- orthorhombic Ta5Si3 (Fmmm, #69), Pb substituting for Ta (Pb_Ta) (11-fold site), 1/20 substitution: WC (remark: doubtful: it includes the strain energy of another functional's geometry) substitutional energy 4.48 eV
- CaTi2O4 (Cmcm): DFT (r2SCAN) average DOS within approximately ±0.4 eV of the Fermi level 0.416 states/eV per atom
- monoclinic ordered Sc0.125In0.375Ga0.5N (Pm, #6), O substituting for N (O_N) (site 8 of 8), 1/16 substitution: DFT (PBEsol) theoretical largest Eg near the Fermi energy 0.385 eV, theoretical E_gap (HOMO-LUMO) 0.000 eV
- tetragonal Sn6Ru4Y (I-42m, #121): DFT (r2SCAN) average DOS within approximately ±0.4 eV of the Fermi level 0.552 states/eV per atom